## KHg<sub>2</sub>AlS<sub>4</sub> in I222, pressure: 0.5 GPa
PBEsol results
lowest Γ-point phonon frequency excluding acoustic modes (imaginary reported as negative): 37.08 cm^-1
⟨ε<sub>∞</sub>⟩: 5.849
isotropically averaged refractive index n(λ → ∞): 2.418

## Cs<sub>2</sub>PtF<sub>4</sub>Cl<sub>2</sub> in I4/mmm, +2% uniaxial strain parallel to [001]
PBEsol results
lowest Γ-point phonon frequency excluding acoustic modes (imaginary reported as negative): 18.73 cm^-1
⟨ε<sub>∞</sub>⟩: 2.742
isotropically averaged refractive index n(λ → ∞): 1.656
n<sub>e</sub> − n<sub>o</sub>: 0.123

## CaRhPtO6 in P312
HSE06 results
lowest Γ-point phonon frequency excluding acoustic modes (imaginary reported as negative): -158.3 cm^-1

## WMo<sub>3</sub> in Cmmm
PBEsol results
lowest Γ-point phonon frequency excluding acoustic modes (imaginary reported as negative): 103.8 cm^-1
electron-phonon coupling strength λ: 0.390
electron mean free path (EMFP) at 300 K: 13.21 nm

## In<sub>3</sub>GaSb<sub>4</sub> in R3m
PET-OMat-S (machine-learned potential) results
remark: metallic, and in good metals electrons carry most of the heat; the lattice part leaves out scattering by electrons, so may be too high
lowest Γ-point phonon frequency excluding acoustic modes (imaginary reported as negative): 21.74 cm^-1
average lattice thermal conductivity at 300 K: 8.008 W m⁻¹ K⁻¹
300 K lattice thermal conductivity (LTC) transverse to the c axis: 8.465 W m⁻¹ K⁻¹
direction-averaged lattice contribution to the thermal conductivity at 300 K with every element isotopically pure: 8.051 W m⁻¹ K⁻¹

## MgFePt<sub>2</sub> in P4/mmm, (001) biaxial strain, ε = +1%
HSE06 results
lowest Γ-point phonon frequency excluding acoustic modes (imaginary reported as negative): 74.66 cm^-1

## Ca<sub>2</sub>InIO<sub>6</sub> in R3
r2SCAN results
lowest Γ-point phonon frequency excluding acoustic modes (imaginary reported as negative): 86.76 cm^-1

## K4BaSnSe2Te2 in Pm
PBEsol results
lowest Γ-point phonon frequency excluding acoustic modes (imaginary reported as negative): 33.37 cm^-1
⟨ε<sub>∞</sub>⟩: 4.762
isotropically averaged refractive index n(λ → ∞): 2.182

## BaAg<sub>2</sub>SnS<sub>2</sub>Se<sub>2</sub> in C2, (001) biaxial strain, ε = +1%
HSE06 results
lowest Γ-point phonon frequency excluding acoustic modes (imaginary reported as negative): 34.99 cm^-1

## GaTaO<sub>4</sub> in Cmmm, +2% uniaxial strain parallel to [100]
PBEsol results
lowest Γ-point phonon frequency excluding acoustic modes (imaginary reported as negative): 112.2 cm^-1
average lattice thermal conductivity at 300 K: 15.83 W m⁻¹ K⁻¹
direction-averaged lattice contribution to the thermal conductivity at 300 K with every element isotopically pure: 15.87 W m⁻¹ K⁻¹

## MnTiF6 in Fm-3m, +2% uniaxial strain along [111]
PBEsol results
remark: doubtful: two programs disagree under PBEsol
lowest Γ-point phonon frequency excluding acoustic modes (imaginary reported as negative): -26.37 cm^-1

## SnSi4Ge2C in Cm
LDA results
lowest Γ-point phonon frequency excluding acoustic modes (imaginary reported as negative): 53.51 cm^-1

## Pt2AgAu5 in I4/mmm, -3% uniaxial strain along [110], other dimensions held
r2SCAN results
lowest Γ-point phonon frequency excluding acoustic modes (imaginary reported as negative): 57.73 cm^-1

## Rb<sub>2</sub>MgZnSTe<sub>2</sub> in Cm, in the K<sub>2</sub>MgZnSTe<sub>2</sub> lattice
PBEsol results
lowest Γ-point phonon frequency excluding acoustic modes (imaginary reported as negative): 55.67 cm^-1
⟨ε<sub>∞</sub>⟩: 5.268
isotropically averaged refractive index n(λ → ∞): 2.295

## Sc<sub>2</sub>Si<sub>2</sub>S<sub>7</sub> in C2/m
r2SCAN results
lowest Γ-point phonon frequency excluding acoustic modes (imaginary reported as negative): -158.8 cm^-1
⟨ε<sub>∞</sub>⟩: 6.510
isotropically averaged refractive index n(λ → ∞): 2.551

## Ti<sub>2</sub>ZrS<sub>4</sub>Se<sub>2</sub> in P3m1, (0001) biaxial strain, ε = -0.5%
rVV10 results
lowest Γ-point phonon frequency excluding acoustic modes (imaginary reported as negative): 25.00 cm^-1